cubic rubidium hexaiodopalladate(IV), (111)-oriented surface, film thickness 12.8 Å; DFT-PBEsol; γ_surf: 0.08 J/m^2
Al5P2Sb3 (space group No. 44); DFT-PBEsol; formation energy per atom: -0.25 eV per atom
In4PAsSb2 (space group P-4m2), neutral In-on-Sb antisite, 32-atom cell, from the pure elements; SCAN (remark: doubtful: it includes the strain energy of another functional's geometry); defect formation enthalpy ΔHf: 1.10 eV
Sc2Pt9Zn (space group No. 123), neutral scandium-site vacancy, calculated in a cell of 24 atoms; r2SCAN+SOC; DOS within ~0.4 eV of EF: 0.773 states/eV per atom
TiHf4NbC6 (space group No. 156), neutral native carbon interstitial, calculated in a cell of 48 atoms; DFT-HSE06; DOS within ~0.4 eV of EF: 0.160 states/eV per atom
UFeAs2 (space group P4/nmm); TM; magnetic moment: 0.25 μB/atom
SrNiCuGa (space group No. 160), calcium incorporated on the strontium sublattice, 1/8 substitution; HSE12; DOS within ~0.4 eV of EF: 0.370 states/eV per atom
Cu4In5Sn3 (space group I-42m); DFT-r2SCAN; density ρ: 7.731 g/cc; mean NN distance: 2.738 Å; a: 6.325 Å; length of lattice vector c: 12.72 Å; mean nearest-neighbour (NN) distance of copper for a coordination number of 8: 2.744 Å
La2Pd3TiSn4 (space group C222), Bi substituting for Sn (site 2 of 3), 1 in 12; DFT-PBEsol; DOS within ~0.4 eV of EF: 0.577 states/eV per atom
MoO3 (space group P1), neutral O vacancy (site 12 of 12), 32-atom cell, Mo-rich; AM05 (remark: doubtful: it includes the strain energy of another functional's geometry); defect formation enthalpy ΔHf: -0.25 eV
AgCuAu2Sn2 (space group Immm); WC; DOS within ~0.2 eV of EF: 0.335 states/eV per atom
Ti6C5O (space group No. 12); HISS; DOS within ~0.4 eV of EF: 0.199 states/eV per atom
A15 Mo3Ge; DFT (LDA); DOS within ~0.4 eV of EF: 0.522 states/eV per atom
Cd3STe2 (space group No. 156); PBEsol+D3(BJ) (remark: doubtful: the gap is so narrow that the bands may be crossed or inverted); calculated minimum direct band gap: 0.081 eV
Sc4IrCu2In (space group No. 12); DFT-PBEsol; DOS within ~0.4 eV of EF: 0.651 states/eV per atom
VPdAu (space group No. 107); DFT-PBEsol; second-order elastic constant C13: 161.8 GPa; second-order elastic constant C33: 270.9 GPa; second-order elastic constant C44: 93.18 GPa; Poisson's ratio (Hill): 0.334; polycrystalline longitudinal sound velocity: 4.745 km/s; shear sound speed (polycrystalline): 2.370 km/s
(10-10) LaIr2PdAl4 surface (space group No. 166), film thickness 4.9 Å; DFT-PBEsol; electron work function: 3.83 eV
V3RuTe6 (space group No. 148); AM05 (remark: not the ground state; doubtful: it includes the strain energy of another functional's geometry); enthalpy of mixing ΔH_mix from the R-3 end members Ru2Te3 and V2Te3: 1.822 meV atom⁻¹
YHfP2 (space group No. 166); PET-MAD-S 1.6 (machine-learned potential); Hill shear modulus: 68.31 GPa; VRH Young's modulus: 169.7 GPa; second-order elastic constant C11: 195.7 GPa; second-order elastic constant C12: 51.32 GPa; second-order elastic constant C13: 80.70 GPa; second-order elastic constant C33: 170.6 GPa
(101) magnesium monosulfide surface (space group No. 136), film thickness 10.5 Å; DFT-HSE06; mean NN distance: 2.370 Å; z_max − z_min of the slab's atomic positions: 8.576 Å; shortest interatomic distance: 2.319 Å
TiTaMoCo (space group F-43m), (110) surface, 4.3 Å film; DFT-PBEsol; γ_surf: 2.56 J/m^2
magnesium monoxide (space group No. 225), cobalt incorporated on the magnesium sublattice, 1/27 substitution; DFT-r2SCAN; a: 4.205 Å; mean distance between the dopant and its 6 nearest neighbours: 2.124 Å; relative change in volume per atom: 0.049 %
(110) VIrAl2 surface (space group No. 225), film thickness 8.5 Å; HLE17; DOS within ~0.2 eV of EF: 0.536 states/eV per atom; spin polarization P close to the Fermi level: -3.25 %; maximum site-projected spin moment: 2.967 Bohr magnetons
Ta2WS5Se (space group No. 8), 2D slab, number of layers: 2; r2SCAN+rVV10 (remark: doubtful); electron work function: 5.94 eV